| crystal | case | method | remark | (+2/+1) charge transition level above the VBM of 4H-SiC [eV] |
|---|---|---|---|---|
| interstitial C near the interface of SiO2 on the polar faces of 4H-SiC (model 3) | 4.9 Å into the amorphous SiO2 from interface 1, the Si face, (0001), of 4H-SiC against SiO2, bonded to 1 O + 1 Si at charge +2, bonded to 1 O + 2 Si at charge -1 | DFT (r2SCAN) | one site in one model; a metastable level in HSE06; includes a wider rearrangement of the stack; the defect moves or rebonds away from this site; not converged with the cell's size; its depth differs with its charge; the same calculation in HSE06 missed its lab check | 0.09 |